## rock-salt SiC (Fm-3m)
DFT (PBE) results
remark: doubtful: it includes the strain energy of another functional's geometry
ΔE relative to R3m: 743.0 meV/atom